First-principles data

amorphous form of InGaZnO4, O atom (bonded to 2 In and 1 Ga; 3.17 Å from the defect) at interstitial H (charge -1; as a hydroxyl; nearest metals Ga at 2.5 Å, Ga at 2.5 Å, Zn at 2.6 Å, Zn at 3.0 Å and In at 3.3 Å) by HSE06 on r2SCAN geometries (remark: such values missed their lab check; a learned potential made the glass; it may ionize in a larger cell; metals trap two of the electrons, and in HSE06 such forms are almost never as stable as charge +1; includes a lasting rearrangement of the glass) => ¹⁷O quadrupolar coupling constant C_Q 5.90 MHz